Calculated properties

[r2SCAN] NaFeBO3 (C2/c): magnetization M = 0.0 Bohr magnetons per atom
[PW91] Mo6CoIr (Pm-3), +1.5% biaxial strain in the (111) plane: magnetization M = 0.2 Bohr magnetons per atom
[RPBE] Na2Mn2AsSb (P4mm): magnetization M = 0.0 Bohr magnetons per atom
[LDA] TiVO4 (P21/c), under uniaxial strain of -2.4% in the [100] direction: magnetization M = 0.2 Bohr magnetons per atom
[PBE] TiBrCl (P4/nmm): magnetization M = 0.7 Bohr magnetons per atom
[PBE+U] Li2MnGeO5 (P4/nmm): magnetization M = 0.0 Bohr magnetons per atom
[PBEsol] CoAl (R-3m): magnetization M = 0.3 Bohr magnetons per atom
[PBEsol] CrVO4 (Cmmm): magnetization M = 0.5 Bohr magnetons per atom
[r2SCAN] RbCrMo2O8 (P-3): magnetization M = 0.2 Bohr magnetons per atom
[PBE+U] LiCo2F6 (P42nm): magnetization M = 0.1 Bohr magnetons per atom
[PBE+U] NaRh3Cr2O8 (R3m): magnetization M = 0.0 Bohr magnetons per atom
[r2SCAN] ZnNi2O4 (Fd-3m), spins ferromagnetic: magnetization M = 0.3 Bohr magnetons per atom